{"formula": "Re", "sg": "P6₃/mmc", "case": "palladium impurity atoms dissolved", "xc": "RPBE on r2SCAN geometries", "remark": "the same calculation in r2SCAN missed its lab check on differences between solutes", "equilibrium Ea for diffusion via vacancies, from the ground-state site [eV]": 4.73}
{"formula": "W", "sg": "Pm-3n", "case": "dissolved La", "xc": "PBEsol on r2SCAN geometries", "remark": "the same calculation in r2SCAN missed its lab check on differences between solutes", "equilibrium Ea for diffusion via vacancies, from the ground-state site [eV]": 5.23}
{"formula": "Nb", "sg": "Im-3m", "case": "sodium impurity atoms dissolved", "xc": "PBEsol on r2SCAN geometries", "remark": "the same calculation in r2SCAN missed its lab check on differences between solutes", "equilibrium Ea for diffusion via vacancies, from the ground-state site [eV]": 3.02}
{"formula": "Au", "sg": "Fm-3m", "case": "dissolved Y", "xc": "optB86b-vdW on r2SCAN geometries", "remark": "the same calculation in r2SCAN missed its lab check on differences between solutes", "equilibrium Ea for diffusion via vacancies, from the ground-state site [eV]": 1.22}
{"formula": "Ta", "sg": "Im-3m", "case": "scandium impurity atoms dissolved", "xc": "optB86b-vdW on r2SCAN geometries", "remark": "the same calculation in r2SCAN missed its lab check on differences between solutes", "equilibrium Ea for diffusion via vacancies, from the ground-state site [eV]": 3.46}